DFT results

crystal & symmetry & system & method & remark & magnetic moment [μB per atom] & lab value \\
\hline
orthorhombic Fe$_{3}$NiP$_{2}$(100) & No. 31 & 3.5 Å thick layer & DFT-r2SCAN & - & 1.3 & - \\
orthorhombic Fe$_{2}$GeSi & No. 31 & - & DFT-PBEsol & - & 0.6 & FeSi0.5Ge0.5 (alloy, cubic FeSi type, P213): saturation moment per atom 0.1 μB (polycrystal, 5 K, spontaneous moment, SQUID magnetometry) \\
Pt2Ni3Cu & - & (001) film, about 12 Å thick ({101} on the underlying tetragonal axes), with Ir for the outermost Ni & DFT (LDA) & doubtful & 0.2 & - \\
Fe2CoMn & P4/mmm & (110) surface, 5.9 Å film & DFT-PBEsol & - & 2.2 & - \\
L12 Fe$_{3}$Pd(111) & - & 4.3 Å thick layer & WC & - & 2.3 & - \\
orthorhombic CrMnAs$_{2}$(010) & No. 26 & 6.1 Å thick layer & DFT (LDA) & - & 1.3 & - \\
B20-type MnGe(001) & - & 9.2 Å thick layer & DFT (LDA) & - & 0.8 & - \\
MnCuInAl & P4mm & - & DFT-PBE & - & 0.7 & - \\
cubic MnPd$_{2}$Li & No. 225 & - & DFT-r2SCAN & - & 1.1 & - \\
hexagonal CoCu(11$\bar{2}$0) & No. 187 & 4.9 Å thick layer & DFT-PBEsol & - & 0.9 & - \\
monoclinic VPt$_{2}$Se$_{6}$ & No. 12 & free-standing 2D crystal, 1 monolayer & PBE+D3(BJ) & doubtful: the cell's symmetry or starting geometry may have kept it from a lower structure & 0.1 & - \\
Co & Fm-3m & - & optB88-vdW & - & 1.6 & saturation moment per atom 1.7 μB (fcc, bulk phase value) \\
B2 NiMn & No. 221 & - & BLYP & - & 2.1 & - \\
tetragonal CeFeSi & No. 129 & - & DFT-PBEsol & - & 0.1 & - \\
Mo4GaS8 & F-43m & (001) surface, 14.5 Å film & r2SCAN+D3(BJ)-ATM & - & 0.1 & - \\
monoclinic Fe$_{2}$Co$_{4}$Ni(100) & No. 12 & 9.9 Å thick layer & DFT-PBEsol & - & 1.8 & - \\
tetragonal Mn$_{2}$NiAg(110) & No. 123 & 8.1 Å thick layer & DFT-PBE & - & 2.2 & - \\
monoclinic MnFe$_{5}$ & No. 10 & - & DFT-PBEsol & - & 1.9 & - \\
monoclinic Mn$_{2}$Fe$_{2}$Co(010) & No. 8 & 4.8 Å thick layer & DFT-PBEsol & doubtful & 1.3 & - \\
orthorhombic Fe$_{3}$Co$_{2}$(010) & No. 69 & 5.9 Å thick layer & DFT-PBEsol & - & 2.3 & - \\
CuAl2-type CrSb$_{2}$(101) & - & 4.3 Å thick layer & DFT-PBE & - & 1.3 & - \\
orthorhombic Fe$_{2}$Ni$_{3}$(001) & No. 71 & 12.6 Å thick layer & DFT-PBE & - & 1.5 & - \\
hexagonal Fe$_{3}$Sn(0001) & No. 194 & 8.5 Å thick layer & DFT-PBEsol & - & 1.7 & - \\
tetragonal Fe$_{4}$CoPt$_{5}$ & No. 123 & - & DFT-PBEsol & - & 1.5 & - \\
CeCu2Ge2 & I4/mmm & (100) surface, 4.2 Å film & DFT-r2SCAN & - & 0.2 & - \\
orthorhombic CrNiTe$_{2}$(010) & No. 44 & 17.1 Å thick layer & DFT-PBE & - & 0.8 & - \\
monoclinic MnSnSbAsO$_{8}$ & No. 8 & - & DFT-PBE & - & 0.4 & - \\
monoclinic Fe$_{3}$Co$_{2}$Pt(100) & No. 10 & 6.3 Å thick layer & DFT-PBEsol & - & 2.1 & - \\
orthorhombic CeLaTe$_{6}$ & No. 38 & - & PBE+D3(BJ) & - & 0.1 & - \\
VTaSe4 & Cmmm & (010) surface, 8.9 Å film & DFT-PBE & - & 0.3 & - \\
orthorhombic Mn$_{2}$AuAl(110) & No. 47 & 9.0 Å thick layer & DFT-PBEsol & - & 1.7 & - \\
Co3NiCu2 & C2/m & - & DFT-PBE & - & 0.9 & - \\